With PBEsol, we obtain for a neutral Ga vacancy (next to 1 N) in Ga$_{3}$N$_{2}$P in No. 156 (24-atom host supercell) an electronic density of states near the Fermi level (within about 0.4 eV) of 0.172 states/eV per atom.
With MS1, we obtain for a sheet of BiSbSeTe$_{2}$ (remark: doubtful) an electron affinity χ of 4.43 eV.
With HSE06, we obtain for Co$_{2}$Ni$_{2}$TaZr in No. 44 a computed band-gap energy of 0.00 eV.
With r2SCAN, we obtain for a neutral Al vacancy (site 1 of 2) in ordered Ga$_{0.75}$Al$_{0.25}$As in No. 160 (48-atom host supercell) a computed maximum gap around the Fermi energy of 0.697 eV and a computed gap between the highest occupied and lowest unoccupied levels of 0.000 eV. In the lab, Ga0.75Al0.25As (alloy, F-43m) shows a band gap of 1.81 eV (film, 300 K, direct, reflectivity).
Calculations on INb$_{3}$Se$_{12}$ in No. 128 with PBEsol yield a compression modulus of 22 GPa.
Calculations on the (11$\bar{2}$0) surface of Ir$_{2}$NiPd in No. 166 (5.4 Å slab) with PBEsol yield an electronic density of states near the Fermi level (within about 0.2 eV) of 1.820 states/eV per atom.
Calculations on a neutral Sc vacancy in GeMnSc in No. 157 (27-atom host supercell) with PBEsol+DMFT yield a largest long-lived d-shell local moment in the paramagnetic state of 3.424 Bohr magnetons and a largest instantaneous d-shell magnetic moment of 3.597 Bohr magnetons.
With r2SCAN+D4, we obtain for a sheet of ordered In$_{0.5}$Ga$_{0.5}$S in No. 186 (1 ML) an electron band mass of 0.23 mₑ.
With TASK, we obtain for YHBrI in R3m a directional harmonic mean hole mass ⟨1/m$_{h}$*⟩⁻¹ of 1.169 mₑ.
Calculations on Ag$_{2}$AlY$_{4}$Zn in No. 166 with rev-vdW-DF2 yield an electronic density of states near the Fermi level (within about 0.2 eV) of 0.958 states/eV per atom.
With PBEsol, we obtain for AlCoIr$_{2}$ in No. 156 a formation energy of -0.15 eV/atom.
Calculations on a neutral Ni vacancy (site 1 of 3) in AgAl$_{8}$Ni$_{6}$Pt in No. 65 (supercell size: 32 atoms, reference: pure elements) with GAM (remark: doubtful: it includes the strain energy of another functional's geometry) yield a defect formation energy of 2.53 eV.
With PET-OMat-S (machine-learned potential), we obtain for an Ir atom occupying a Co lattice site (3-fold site) in B$_{2}$Co$_{5}$Si in No. 69 (sublattice concentration 1/20) a substitution energy E$_{sub}$ of 0.30 eV.
Calculations on the (11$\bar{2}$0) surface of CaHSbZn in No. 166 (10.8 Å slab) with HISS+SOC yield a computed band-gap energy of 1.60 eV.
Calculations on Se substituting for Cl in ZnN4H8Cl2 in C2/m (1 in 6) with r2SCAN yield a total spin magnetic moment of the cell of 1 Bohr magnetons and a largest on-site spin moment of 0.585 Bohr magnetons.
Calculations on a neutral Fe vacancy (site 1 of 2) in FeLa in No. 194 (32-atom supercell, Fe-rich conditions) with r2SCAN (remark: doubtful: it includes the strain energy of another functional's geometry) yield a defect formation energy of 0.26 eV.